α-cristobalite SiO2(101) with 4.9 single silanols per nm², N atom (in C7H15N2, which has no bond to the surface; bonded to H and 2 C; donating an H bond to O; one of 2 alike) of reacted N,N'-dimethyl-2,4-pentanediimine (enamine) (turned into C7H15N2 (with H from the slab, with no bond to the surface)), coverage 0.61 per nm² by HSE06 ΔSCF on r²SCAN+rVV10 geometries (remark: its lab check passed, but had no case like this; other products may be lower) -> N 1s binding energy (referenced to the vacuum level of the adsorbate-free surface, calibrated to one measured line) 405.19 eV
β-Si$_3$N$_4$ (0001) with surface densities of 6.0 nm⁻² for NH$_2$ and 6.0 nm⁻² for NH, surface N atom (bonded to H and Si, and to Ti of the adsorbate; donating an H bond to N; 0.1 Å above the adsorbate-free surface's top heavy atom) beside the adsorbed product of the step N-H* + Ti(NMe2)4 → N-Ti(NMe2)3* + HNMe2, adsorption density 0.67 nm⁻² by PBEsol ΔSCF on r²SCAN+rVV10 geometries (remark: its lab check passed, but had no case like this; the product may have lower forms) -> N 1s binding energy (referenced to the vacuum level of the adsorbate-free surface, calibrated to one measured line) 400.64 eV, ΔBE(N 1s) vs. the substrate peak 0.09 eV
Ru(0001), with a full layer of H in fcc hollows, N atom (in C6H18N3Sn; bonded to 2 C and Sn, and to Ru of the surface) of reacted Sn(NMe2)4 (split into C6H18N3Sn (on Ru) and C2H7N (with H from the slab, with no bond to the surface)), coverage 0.99 per nm² by RPBE ΔSCF on r²SCAN+rVV10 geometries (remark: its lab check passed, but had no case like this; other products may be lower) -> E$_B$(N 1s) (E$_F$ = 0, calibrated to one experimental line) 397.59 eV
bare C54-TiSi2(001), N atom (in C8H24N4Ta; bonded to 2 C and Ta, and to Ti of the surface; one of 2 alike) of reacted Ta(NMe2)5 (split into C8H24N4Ta (on Si and Ti) and C2H6N (on Ti)), coverage 0.64 per nm² by PBEsol ΔSCF on r²SCAN+rVV10 geometries (remark: its lab check passed, but had no case like this; the thin slab distorts; the surface is metastable, as it has a lower form; other products may be lower) -> E$_B$(N 1s) (E$_F$ = 0, calibrated to one experimental line) 398.42 eV